Computed values

Q: What does DFT-PBEsol give for Ba2LaFeO6 [Fm-3m] (remark: not the ground state)?
A: The isotropic shear modulus μ (Hill approximation) is 54.25 GPa, the Hill-averaged Young's modulus is 143.9 GPa, the C$_{11}$ is 260.6 GPa, the C$_{12}$ is 76.29 GPa, the C$_{44}$ is 37.49 GPa and the largest local magnetic moment (spin contribution) is 2.321 μB.

Task: estimate the MACE-MPA-0 (machine-learned potential) result for LaPdGeP [P4/nmm].
Answer: isotropic shear modulus μ (Hill approximation) 37.06 GPa, Hill-averaged Young's modulus 96.37 GPa, C$_{11}$ 118.8 GPa, C$_{12}$ 61.15 GPa, C$_{13}$ 56.01 GPa and C$_{33}$ 139.8 GPa